Computed values

Ti3Te2Se (space group No. 155) was studied in GGA-PBEsol, where its lowest ω_opt(Γ) (< 0 if imaginary) equals 126.6 cm-1.

Within PET-OMat-S (machine-learned potential), NiPtIn3 (space group No. 10) is found to have a lowest ω_opt(Γ) (< 0 if imaginary) of 56.22 cm-1.